First-principles data

- densified glassy SiO₂, one N2 molecule: transition-state theory on PBE0-D3(BJ) on r2SCAN+rVV10 geometries (remark: not checked against measurements; the glass is a bond-switching model; uncertain by an order of magnitude or more; a real film may be far more permeable) log10 permeability in mol/(m s Pa) at 25 °C (dilute-gas limit, median of 5 cells) -52.7, log10 permeability in mol/(m s Pa) at 200 °C (dilute-gas limit, median of 5 cells) -38.9, log10 permeability in mol/(m s Pa) at 400 °C (dilute-gas limit, median of 5 cells) -31.9, log10 permeability in mol/(m s Pa) at 900 °C (dilute-gas limit, median of 5 cells) -24.7